Calculated properties

Co3Li7O10 in C2/m by r2SCAN+U (remark: the magnetic order is undecided) -> net magnetic moment μ 0.20 Bohr magnetons per atom
Gd2Ir5SnB2 in P4/mbm by r2SCAN -> density 15.45 g/cc, formation energy ΔE_cp relative to the most competing phases 42 meV/atom, cohesive energy per atom 6.63 eV per atom, DOS at E_F 0.21 per eV per atom
CeSeSI2 in C2/m by r2SCAN+rVV10 -> mean atomic volume 35.5 Å3/atom
Ni14La2Si3 in R-3m by r2SCAN -> mean atomic volume 12.6 Å3/atom